Formula; Space group; Theory; Long-time d-shell moment in the paramagnet (maximum over sites) [Bohr magnetons]; Largest unscreened (instantaneous) d-shell local moment [Bohr magnetons]
CuCrS2; P63/mmc; PBEsol+DMFT; 3.066; 3.282